First-principles data

- rhombohedral IrRh2CoAl4 (space group R-3m, #166), (11-20)-oriented surface, 8.3 Å slab: HSE calculated band gap 0.0 eV
- tetragonal CaTaGe (space group P4/nmm, #129), (101)-oriented surface, 10.8 Å slab: GGA-PBEsol electron work function 2.6 eV
- orthorhombic VCr2AlB4 (space group Pmmm, #47), Zr on the vanadium site (Zr_V), 1 of 4 replaced: TM (remark: doubtful: it includes the strain energy of another functional's geometry) energy of substitution 1.0 eV
- orthorhombic Pt5Ag (space group Cmmm, #65), (010)-oriented surface, 11.8 Å slab: r²SCAN mean NN distance 2.766 Å, film thickness (nucleus to nucleus) 9.891 Å, minimum nearest-neighbour distance 2.753 Å
- cubic Cs2WBr6 (space group Fm-3m, #225): AM05 E_form -1.3 eV/atom; vs observed: formation enthalpy = -1132 kJ/mol (single crystal, 298 K)
- tetragonal Y2HfN3 (space group I4/mmm, #139), Ta on the Y site (TaY), 1 of 10 replaced: HSE electronic DOS in a window of about ±0.4 eV centered on the Fermi energy 0.171 states/eV per atom
- orthorhombic TiNbW2N4 (space group Amm2, #38): r²SCAN unit-cell parameter a 2.882 Å, b lattice parameter 5.642 Å, length of lattice vector c 9.990 Å
- monoclinic Ta4C2Se3S (space group Pm, #6): LDA electronic DOS in a window of about ±0.4 eV centered on the Fermi energy 0.224 states/eV per atom
- tetragonal Sc2TiN3 (space group I4/mmm, #139), P on the N site (PN) (next to 5 Sc and 1 Ti), 1 of 15 replaced: SCAN+rVV10 energy of substitution 4.2 eV
- monoclinic CuNiO2 (space group C2/m, #12), (100)-oriented surface, 12.1 Å slab: HSE12s (remark: doubtful: this k-mesh is coarse for a metal) conduction band minimum below the vacuum level 2.0 eV
- trigonal NaIrS2 (space group P-3m1, #164), (11-20)-oriented surface, 5.4 Å slab: GGA-PBEsol electron work function 4.4 eV
- triclinic Ba2LaRuO6 (space group P-1, #2), Cs on the Ba site (CsBa), 1 of 6 replaced: GGA-PBEsol (remark: not the ground state) total magnetic moment per cell 8 μB, largest atomic spin magnetic moment 1.483 μB
- Ti2W10Al3Cu (space group Fmm2): r²SCAN volume per atom 15 Å3/atom
- tetragonal RuNi4Al5 (space group P4/m, #83), (110)-oriented surface, 13.6 Å slab: GGA-PBEsol electronic DOS in a window of about ±0.2 eV centered on the Fermi energy 0.461 states/eV per atom
- Nb2RuCo3 (space group P63/mmc), (10-10) surface, 12.4 Å film: GGA-PBEsol electron work function 4.3 eV
- rhombohedral CoNi2Cu5 (space group R3m, #160), (11-20)-oriented surface, 5.0 Å slab: GGA-PBEsol electron work function 4.5 eV